{"formula": "In6N2AsPSb2", "sg": "Cm", "xc": "SCAN+rVV10", "remark": "doubtful: it includes the strain energy of another functional's geometry", "energy of mixing from In3NAsSb and In3NPSb in the P3m1 structure [meV/atom]": 0.237}